Calculated properties

crystal  space group  case  experimental value  method  remark  result
hexagonal Mn₅Fe  P6̄2m  applied [112̄0]–[11̄00] shear of +2.25%  -  PET-OMat-S (machine-learned potential)  without LO-TO splitting  highest zone-center phonon 287 cm⁻¹
tetragonal Mg₂ZnN₂  I4/mmm  -1% [100] uniaxial strain  -  r2SCAN  -  lattice constant c 12.17 Å; density 4.016 g/cm³; mean distance to the nearest neighbour 1.962 Å; shortest distance from Zn to its first shell of neighbours 1.834 Å; longest distance from Zn to its first shell of neighbours 1.834 Å; mean transverse strain 0.083 %
Ti3Ir2Pt  P4/mmm  -  -  mBEEF  -  formation energy -0.97 eV per atom
K2OsO2Br3Cl  Fmm2  -  -  r2SCAN  doubtful  electron effective mass 0.90 electron masses
rhombohedral B₄PSb₃  R3m  -  -  r2SCAN  without LO-TO splitting  highest zone-center phonon 744 cm⁻¹
YLaAl4  F-43m  -  -  PBEsol  -  volume 20.9 Å³ per atom
AgCuZnPbSe4  I-4  -  -  TASK  -  calculated band gap 0.00 eV
cubic ZnYScAl  F4̄3m  -  -  PBEsol  -  formation energy -0.40 eV per atom
TaRhNiAu  I-4m2  -  -  HSE12s  -  lowest optical phonon at the zone centre (negative if imaginary) 91.07 cm⁻¹
monoclinic Ag₂VPO₆  C2/m  under 2 GPa  -  HSE06  -  calculated smallest direct gap 3.312 eV
tetragonal ordered LiCl₀.₅I₀.₅  I4̄2d  -  -  G0W0+BSE  -  binding energy of the lowest direct exciton 0.687 eV; energy of the lowest bright exciton 6.298 eV; refractive index at 589 nm with excitons 1.776
orthorhombic Pt₄ZnCuAl₂  Cmmm  -  -  N12  -  volume 13.9 Å³ per atom
triclinic La₂YScO₆  P1  -  -  HSE06  -  formation energy -3.63 eV per atom
orthorhombic MnNiO₂  Cmmm  under 4 GPa  -  PBEsol  doubtful  lattice constant a 5.952 Å; mean distance to the nearest neighbour 2.070 Å; shortest distance from Ni to its first shell of neighbours 2.064 Å; longest distance from Ni to its first shell of neighbours 2.121 Å
Ba2V2Se2OF2  I4/mmm  +1.5% uniaxial strain along [100]  -  PBEsol  not the ground state; doubtful  volume 18.0 Å³ per atom
trigonal B₂Al₄AsSb₅  P3m1  -  -  HSE06  -  volume 24.4 Å³ per atom
orthorhombic TiV₂RuN₂  Imm2  -  -  SevenNet-0 (machine-learned potential)  without LO-TO splitting  highest zone-center phonon 494 cm⁻¹
cubic Hf3N4  I-43d  -1.5% uniaxial strain along [110]  -  PET-OMAD-S (machine-learned potential)  -  energy relative to the unstrained cell 2.912 meV/atom; uniaxial stress, positive in tension -6.010 GPa
cubic Rh₃Co  Pm3̄m  -  -  r2SCAN+SOC  -  density of states within about 0.2 eV of the Fermi level 0.966 states/eV per atom; largest spin moment on one atom 2.254 μB; largest orbital moment on one atom, in size 0.086 μB
tetragonal CaPtIn₅  P4/mmm  -  -  r2SCAN  -  calculated band gap 0.00 eV
tetragonal CoGa₂  P4/mmm  -  -  HSE06  -  density of states within about 0.2 eV of the Fermi level 0.401 states/eV per atom; mean Fermi velocity 7.046 10⁵ m/s
full-Heusler ZrNi₂Sn  -  -  -  optB86b-vdW  -  density of states within about 0.2 eV of the Fermi level 0.583 states/eV per atom; mean Fermi velocity 3.694 10⁵ m/s
trigonal Hf₂SnPtSe₈  P3m1  -  -  r2SCAN+rVV10  without LO-TO splitting  highest zone-center phonon 266 cm⁻¹
RhPdO₂ delafossite  -  -  highest zone-centre phonon = 664 cm⁻¹ (delafossite, A1g, highest of Raman-active modes only, Raman scattering)  PBEsol  without LO-TO splitting  highest zone-center phonon 674 cm⁻¹
tetragonal Na₂CdGeS₄  I4̄  -  -  PBEsol  -  electron effective mass 0.29 electron masses
orthorhombic In₆P₅As  Pmm2  -  -  PBEsol  -  lowest optical phonon at the zone centre (negative if imaginary) 44.11 cm⁻¹; mean lattice thermal conductivity at 300 K 33.89 W/(m K); mean lattice thermal conductivity at 300 K with a single isotope of each element 34.03 W/(m K)
tetragonal PtLi₂Cu₄  I4/mmm  -  -  r2SCAN  -  phonon-limited resistivity at 300 K 7.1 μΩ cm
1T-VS2  P-3m1  +1.2% uniaxial strain along [11-20]  -  HSE06+D3(BJ)  -  lowest optical phonon at the zone centre (negative if imaginary) 199.9 cm⁻¹
rhombohedral ordered Ta₀.₅Nb₀.₅C  R3m  -  -  SevenNet-0 (machine-learned potential)  -  shear modulus (Hill average) 122.2 GPa; Young's modulus (Hill average) 320.6 GPa; elastic constant C11 443.2 GPa; elastic constant C12 181.8 GPa; elastic constant C13 204.3 GPa; elastic constant C33 501.4 GPa
BaAu  R-3m  -  -  HSE06  -  shear modulus (Hill average) 6.97 GPa; Young's modulus (Hill average) 18.64 GPa; elastic constant C11 46.78 GPa; elastic constant C12 28.01 GPa; elastic constant C13 7.45 GPa; elastic constant C33 19.38 GPa
triclinic Ra₃Sr₃S₂O₄  P1̄  -  -  PBEsol  -  mean electronic relative permittivity 4.594; long-wavelength refractive index (mean over directions) 2.143
orthorhombic TlIn₄I₂Br₃  Imm2  -  -  PBEsol  -  calculated band gap 0.82 eV